| Compound | Case | Method | Remark | C-H distance in the transition state (breaking bond) [Å] | Magnitude of the transition state's imaginary frequency (rigid slab) [cm-1] | Net Bader charge on the adsorbate in the transition state [e] | Zero-point correction to the forward barrier [eV] |
|---|---|---|---|---|---|---|---|
| reaction Ru(Me-amd)2(CO)2* → Ru(CH3NC(CH3)NCH2)(Me-amd)(CO)2* + H* on Ru(0001) precovered with 5.0 O per nm² | 1.59 nm² cell, Me-amd: N,N'-dimethylacetamidinate | rev-vdW-DF2 | - | 1.52 | 969 | -0.75 | -0.15 |
| reaction MoH2Cp2* → MoH2(cyclo[CCHCHCHCH])(Cp)* + H* on Mo(110) precovered with 11.4 NH per nm² | cell cross-section 1.75 nm^2 | rev-vdW-DF2 | the layer rearranges into a higher form than its reference, and a lower one may exist; the barrier may be too low, as DFT didn't follow the whole path | 1.63 | 262 | -1.06 | -0.25 |